Crystal  Symmetry  Functional  Result
K₂NaTcO₄  I-4  DFT-r2SCAN  ab-plane effective electron mass 1.7 mₑ; electron mass parallel to the c-axis 4.1 mₑ
Tl₂HgPdCl₆  C2/m  r²SCAN+rVV10  b-axis electron effective mass 0.69 mₑ; electron effective mass at 10° from the c axis 3.7 mₑ; electron effective mass m* along a direction tilted 10° from the reciprocal axis a* 15 mₑ
C₂₀H₁₅Br₂NO  P-1  r²SCAN+rVV10  effective mass of electrons at an angle of 3° to [1−10] 2.7 mₑ; effective mass of electrons at an angle of 10° to [11−1] 12 mₑ; effective mass of electrons at an angle of 5° to [111] 18 mₑ
RbKCa2Sb2  P4mm  r²SCAN+rVV10  ab-plane effective electron mass 0.94 mₑ; electron mass parallel to the c-axis 0.53 mₑ
BaAgAuTe₂  Cmme  r²SCAN+rVV10  b-axis electron effective mass 0.15 mₑ; electron mass parallel to the c-axis 0.55 mₑ; m_e* along a 0.58 mₑ
wittichenite BiCu₃S₃  -  DFT-r2SCAN  electron mass parallel to the c-axis 0.55 mₑ; m_e* along a 0.67 mₑ; b-axis electron effective mass 2.2 mₑ
C₁₆H₁₇NO₅  P-1  r²SCAN+rVV10  m_e* along a 2.2 mₑ; b-axis electron effective mass 11 mₑ
K₂Nb₃O₅Cl₇  C2/c  DFT-r2SCAN  b-axis electron effective mass 8.3 mₑ; effective mass of electrons at an angle of 5° to [10−1] 13 mₑ; electron effective mass along a direction 21° from the reciprocal axis c* 28 mₑ
AcSiS₃  P2₁/c  r²SCAN+rVV10  effective mass of electrons at an angle of 17° to the crystallographic a axis 1.7 mₑ; b-axis electron effective mass 1.8 mₑ; electron effective mass along a direction 17° from the reciprocal axis c* 3.2 mₑ
CsRbSiTeS₂  C2/m  r²SCAN+rVV10  effective mass of electrons at an angle of 19° to [101] 0.83 mₑ; b-axis electron effective mass 1.1 mₑ; effective mass of electrons at an angle of 3° to [10−1] 2.2 mₑ
Rb₃Bi₂Cl₆F₃  P-3m1  r²SCAN+rVV10  ab-plane effective electron mass 0.59 mₑ; electron mass parallel to the c-axis 1.1 mₑ
MnH₂P₂O₇  C2/c  r²SCAN+U  b-axis electron effective mass 0.50 mₑ; electron effective mass m* along a direction tilted 5° from the reciprocal axis a* 0.51 mₑ; electron effective mass at 5° from the c axis 0.53 mₑ
Cs₂Hg₂GeBr₄  I4/mmm  r²SCAN+rVV10  ab-plane effective electron mass 0.67 mₑ; electron mass parallel to the c-axis 0.033 mₑ
Tl₂(C₂H₂O₄)(C₂O₄)  P2₁/c  r²SCAN+rVV10  effective mass of electrons at an angle of 14° to the crystallographic a axis 2.7 mₑ; electron effective mass along a direction 14° from the reciprocal axis c* 3.0 mₑ; b-axis electron effective mass 3.7 mₑ
FrCuCl₄  C2/c  r²SCAN+rVV10  electron effective mass m* along a direction tilted 15° from the reciprocal axis a* 0.55 mₑ; electron effective mass at 15° from the c axis 13 mₑ; b-axis electron effective mass 19 mₑ
NaLi3(NH2)4  I-4  DFT-r2SCAN  ab-plane effective electron mass 0.59 mₑ; electron mass parallel to the c-axis 0.51 mₑ
CsGe₂Cl₅  I4/mcm  r²SCAN+rVV10  ab-plane effective electron mass 0.33 mₑ
KCoTiS3  P21/m  DFT-r2SCAN  b-axis electron effective mass 0.54 mₑ; effective mass of electrons at an angle of 14° to [101] 1.6 mₑ; effective mass of electrons at an angle of 8° to [10−1] 6.8 mₑ
LaYPdSe₃  P2₁/m  DFT-r2SCAN  electron effective mass m* along a direction tilted 6° from the reciprocal axis a* 0.26 mₑ; b-axis electron effective mass 0.35 mₑ; electron effective mass at 6° from the c axis 1.9 mₑ
CsSrH₂F  P4/mmm  DFT-r2SCAN  ab-plane effective electron mass 0.46 mₑ; electron mass parallel to the c-axis 0.50 mₑ
EuGd(PO₄)₂  I-4m2  DFT-r2SCAN  ab-plane effective electron mass 38 mₑ; electron mass parallel to the c-axis 25 mₑ
LaAgTeS  R-3m  r²SCAN+rVV10  ab-plane effective electron mass 0.80 mₑ; electron mass parallel to the c-axis 1.6 mₑ
KPbPS₄  Pnma  r²SCAN+rVV10  electron mass parallel to the c-axis 0.41 mₑ; b-axis electron effective mass 0.79 mₑ; m_e* along a 40 mₑ
Li₃Mg₂NbO₆  Fddd  DFT-r2SCAN  m_e* along a 1.2 mₑ; electron mass parallel to the c-axis 1.7 mₑ; b-axis electron effective mass 3.9 mₑ
C₁₁H₁₄Cl₂O  P2₁  r²SCAN+rVV10  b-axis electron effective mass 3.7 mₑ; electron effective mass m* along a direction tilted 4° from the reciprocal axis a* 49 mₑ
YHfCoAs₂  P6₃mc  DFT-r2SCAN  ab-plane effective electron mass 0.50 mₑ; electron mass parallel to the c-axis 0.66 mₑ
Na₃Ni₃AsO₈  P-1  r²SCAN+U  effective mass of electrons at an angle of 17° to the crystallographic a axis 1.6 mₑ; effective mass of electrons at an angle of 14° to [110] 2.4 mₑ; electron effective mass along a direction 3° from the reciprocal axis c* 6.3 mₑ
BiAlO₃  R3m  DFT-r2SCAN  ab-plane effective electron mass 0.32 mₑ; electron mass parallel to the c-axis 0.38 mₑ
Mo₂NCl₇  P-1  r²SCAN+U+rVV10  electron effective mass at 19° from the normal to the ac plane 3.0 mₑ; electron effective mass at 19° from the c axis 15 mₑ; electron effective mass m* along a direction tilted 17° from the reciprocal axis a* 50 mₑ
Cs₃Cu₂Cl₇  Ccce  r²SCAN+rVV10  electron mass parallel to the c-axis 5.1 mₑ; m_e* along a 5.4 mₑ
Pb₂P₂S₆  P2₁/c  DFT-r2SCAN  effective mass of electrons normal to the (100) plane 0.38 mₑ; electron mass parallel to the c-axis 1.1 mₑ; b-axis electron effective mass 1.7 mₑ
PuClF  P-6m2  DFT-r2SCAN  ab-plane effective electron mass 46 mₑ; electron mass parallel to the c-axis 1.6 mₑ